Calculated properties

1. Pb<sub>5</sub>Ge<sub>3</sub>Si<sub>2</sub> (R3m): PBEsol formation energy 0.26 eV/atom
2. lead sulfide (Pb<sub>2</sub>S<sub>3</sub>) (C2/m): LDA volume 24.9 Å³/atom
3. MgZn3S4 (R3m): HSE06 lowest optical phonon at the zone centre (negative if imaginary) 53.22 cm⁻¹
4. hafnium gallium arsenide (HfGaAs) (P4/nmm): PBEsol resistivity times mean free path, ρλ (in the basal plane) 9.586 10⁻¹⁶ Ω m², resistivity times mean free path, ρλ (along c) 10.49 10⁻¹⁶ Ω m², Poisson's ratio (Hill average) 0.319, longitudinal speed of sound in a polycrystal 4.247 km/s, transverse speed of sound in a polycrystal 2.191 km/s, elastic Debye temperature 277.5 K
5. Mg2Cd3SeTe4 (R3m): HSE06 volume 33.3 Å³/atom
6. rubidium strontium arsenide (RbSrAs) (P4/nmm): PET-OMat-S (machine-learned potential) lowest optical phonon at the zone centre (negative if imaginary) 28.16 cm⁻¹
7. cadmium zinc sulfide (Cd<sub>4</sub>ZnS<sub>5</sub>) (I-4m2): SevenNet-l3i5 (machine-learned potential) bulk modulus 56 GPa
8. Y-Zn-Cd-In compound Y<sub>3</sub>Zn<sub>2</sub>CdIn<sub>6</sub> (C2/m), +2% [010] uniaxial strain: HSE06 theoretical band gap 0.00 eV
9. Ga<sub>4</sub>Se<sub>3</sub>S (P6<sub>3</sub>mc), +1.2% isotropic strain within the (0001) plane: r2SCAN+D3(BJ) lowest optical phonon at the zone centre (negative if imaginary) 12.81 cm⁻¹
10. vanadium zinc nitride (V<sub>2</sub>ZnN) (P6<sub>3</sub>/mmc): PBEsol density of states within about 0.2 eV of the Fermi level 0.668 states/eV per atom, shear modulus (Hill average) 117.2 GPa, Young's modulus (Hill average) 290.1 GPa, elastic constant C11 356.4 GPa, elastic constant C12 78.69 GPa, elastic constant C13 122.4 GPa
11. Ti-Ta-Cr compound TiTaCr<sub>4</sub> (F-43m), (110) biaxial strain, ε<sub>∥</sub> = +2%, ε<sub>⊥</sub> = 0: MACE-MPA-0 (machine-learned potential) lowest optical phonon at the zone centre (negative if imaginary) 109.9 cm⁻¹
12. zinc nitride (ZnN) (F-43m): rVV10 volume 12.2 Å³/atom
13. Sc-Ni-Pd compound Sc<sub>2</sub>NiPd (P4/mmm): HSE06 theoretical band gap 0.00 eV
14. zirconium niobium gallium nitride (Zr<sub>3</sub>NbGa<sub>2</sub>N<sub>2</sub>) (P3m1): r2SCAN density 7.110 g/cm³, mean distance to the nearest neighbour 2.396 Å, lattice constant a 3.226 Å, lattice constant c 13.84 Å, mean distance from the Zr site to its 3 nearest neighbours 2.254 Å
15. Hf-Co-In compound Hf<sub>3</sub>Co<sub>2</sub>In<sub>3</sub> (P-62m): HSE06 formation energy -0.22 eV/atom
16. HfSSe (P3m1), pressurized to 1.5 GPa: HSE06+D3(BJ) volume 21.7 Å³/atom